CaRhBi2 in P4/nmm, (100) surface, 9.0 Å film; DFT (LDA); electronic density of states near the Fermi level (within about 0.2 eV): 0.350 states/eV per atom
Sn4Si4C5Ge3 in P1, Al substituting for Si (site 2 of 4), 1 in 8; DFT-HSE06 (remark: doubtful: it includes the strain energy of another functional's geometry); ΔE_sub: -0.3 eV
ordered Cd0.25Zn0.75Se0.25S0.5Te0.25 in #44; DFT-HSE06; E_f: -0.8 eV per atom
Cu2MnSiS4 in #121, neutral manganese vacancy (V(Mn)), supercell size: 32 atoms; DFT-HSE06; calculated largest gap near EF: 1.945 eV; calculated occupied-unoccupied gap: 0.000 eV; net μ_spin per cell: 13 μB; largest single-site spin moment (m_max): 4.460 μB